transition-state theory on optB88-vdW//r²SCAN+rVV10 (no better than guessing on published processes) gives the initial uptake of bis(ethylcyclopentadienyl)ruthenium after the inhibitor butylphosphonic acid (100 Pa; a full layer wherever it stays) on TiN(111), with a full layer of O in the places of the next N, and H on one O in three versus methylated amorphous SiO2 (a model of SiOCH), with 2.8 Si-CH3 and 1.4 OH per nm² (p_precursor = 10 Pa) (remark: r2SCAN+rVV10 missed its lab check on sticking probabilities; first steps on ideal surfaces, not a film's selectivity; one patch of a glass that a learned potential made; the limits are for a further step that takes 1 s or no time; the slab may have a lower form; this approach missed its lab check on selectivity; uptake on oxidised TiN is rough) a lower-bound estimate of the decadic logarithm of the uptake-rate ratio of oxidised TiN to SiOCH at 150 °C of 2.0 and an upper limit of the common logarithm of the ratio of the uptake rate on oxidized TiN to that on SiOCH at 150 °C of 14.3.